Compound & Case & Theory & Remark & Result \\
\hline
amorphous HfO2 with 6.7 OH per nm² & reaction C6H11O* + H* → C6H12O at a full inhibitor layer of 3-hexyne (bound by hexyne + H* → C6H11*; 2.5 per nm²), 1.19 nm² cell & r²SCAN+rVV10 & one patch of a glass that a learned potential made & H-O distance at the transition state (a bond that the reaction forms) 1.20 Å; O-H distance at the transition state (a bond that the reaction breaks) 1.23 Å; O-Hf distance at the transition state (a bond that the reaction breaks) 2.24 Å; lower bound on the transition state's imaginary frequency 903 cm-1; zero-point correction to the activation barrier -0.10 eV \\
H/O/TiN(111) with a full O layer on the next-layer N sites and an H:O ratio of 1:3, H sitting on O & reaction OH* + AcOH → OAc* + H2O (AcOH = acetic acid), 0.93 nm² cell & r²SCAN+rVV10 & the saddle may be that of another motion & H-O distance at the transition state (a bond that the reaction forms) 1.00 Å; Ti-O distance at the transition state (a bond that the reaction forms) 2.06 Å; O-H distance at the transition state (a bond that the reaction breaks) 1.47 Å; Ti-O distance at the transition state (a bond that the reaction breaks, shortest of 3) 2.21 Å; Ti-O distance at the transition state (a bond that the reaction breaks, longest of 3) 3.60 Å; lower bound on the transition state's imaginary frequency 60 cm-1 \\